DFT results

When MoSe2(0001) [P63/mmc] covered by BaSiF6(11-20) [R-3m] is calculated with r2SCAN+rVV10, the interfacial work of separation is 0.262 J m⁻², the minimum distance across the interface d_min is 3.05 Å and the potential step due to the interface dipole is 0.222 eV. When NiF2(100) [P42/mnm] covered by InGaSb2(100) [P-4m2] [zincblende (110)] is calculated with r2SCAN+rVV10, the interfacial work of separation is 0.712 J m⁻², the minimum distance across the interface d_min is 2.09 Å and the potential step due to the interface dipole is -0.986 eV.